Computed values

Ti5In4Ga [P4/mmm] by r²SCAN-L (remark: doubtful: it includes the strain energy of another functional's geometry) → energy of formation -0.24 eV/atom
iodide of Millon's base (Hg2NI) by r2SCAN → energy of formation 0.16 eV/atom
rhombohedral Mn2CrSnS6 [R3, #146] by HSE06 (remark: doubtful: it includes the strain energy of another functional's geometry) → energy of formation -0.74 eV/atom
PoSe2 [C2/m] by rVV10 → energy of formation -0.06 eV/atom
rhombohedral BaPb2P2O8 [R3m, #160] by HSE06 → energy of formation -2.35 eV/atom
monoclinic Bi2STe2 [Cm, #8] by rev-vdW-DF2 → energy of formation -0.22 eV/atom
tetragonal ordered ZnSe0.2Te0.8 [I-4m2, #119] by PBEsol → energy of formation -0.44 eV/atom
rhombohedral Pb2HgZn2Se5 [R3m, #160] by r2SCAN → energy of formation -0.53 eV/atom
trigonal Ti3AsO2 [P-3m1, #164] by OFR2 → energy of formation -1.80 eV/atom
tetragonal Zr2MnZn [P4/mmm, #123] by HSE06 → energy of formation 0.21 eV/atom
trigonal HfMn3Li8 [P3m1, #156] by PBEsol (remark: not the ground state) → energy of formation 0.50 eV/atom
rhombohedral Nb2Fe3Mo [R-3m, #166] by OFR2 (remark: doubtful: it includes the strain energy of another functional's geometry) → energy of formation -0.01 eV/atom
In2Al4P3Sb3 [P3m1] by PBEsol → energy of formation -0.20 eV/atom
tetragonal Sr2NiO2Br2 [I4/mmm, #139], FM ordering by LDA (remark: doubtful: it includes the strain energy of another functional's geometry) → energy of formation -2.47 eV/atom
monoclinic FePt2Mn6 [C2/m, #12] by HSE06 (remark: not the ground state; doubtful: it includes the strain energy of another functional's geometry) → energy of formation -0.19 eV/atom
MnBSbO [Pmc21] by r2SCAN (remark: doubtful: it includes the strain energy of another functional's geometry) → energy of formation -0.67 eV/atom